Calculated properties

With PBEsol, we obtain for an isolated H adatom on the clean p(2×2) buckled-dimer Si(100) surface (remark: not checked against measurements) an adatom adsorption energy, E_ads = E(slab+atom) − E(slab) − E(atom) of -3.248 eV. Calculations on Cu substituting for Co at the coincidence interface of Si-terminated CoSi2(111) with N-terminated WC-type TaN(0001) (solute coverage 1 atom per 0.86 nm², 7:12 coincidence cell, 10.9° rotation, TaN strained -2.2% and -2.2%) with r2SCAN (remark: this method missed its lab check; an idealized interface, with no sites tried inside the TaN; a lower structure may exist; the clean interface may be only metastable; the conductor would break within itself first; the fracture surfaces are metastable) yield a change in Griffith work of interfacial separation per solute atom (Rice-Wang, negative if embrittling), solute on the TaN fracture surface of 1.07 eV and a segregation-induced change in W_sep per unit area (solute staying on the TaN fracture surface) of 0.20 J/m^2. Calculations on an extra Tl atom in organosilicate glass (SiCOH), CH₂ bridge fraction 25% (charge state +3, EF at midgap, averaged over the lowest-energy site of each cell) with HSE06 on r2SCAN geometries (remark: not checked against measurements; the glass is a bond-switching model) yield an incorporation energy relative to an isolated Tl atom of 3.81 eV. Calculations on P21/c-ZrO₂ (pinned to the (001) surface mesh of the polar phase at 0% biaxial strain, own lowest-energy film orientation) with r2SCAN+rVV10 (remark: not checked against measurements) yield a mean static k value at fixed strain of 19.8, a strain-clamped static relative permittivity normal to the film, longest cell axis out of plane and unique twofold axis in plane of 16.4, an average high-frequency dielectric constant ε∞ of 4.92, a smallest principal static relative permittivity, strain-clamped of 16.1, an intermediate principal component of the static permittivity tensor (clamped) of 21.2 and a highest principal static k value at fixed strain of 22.2.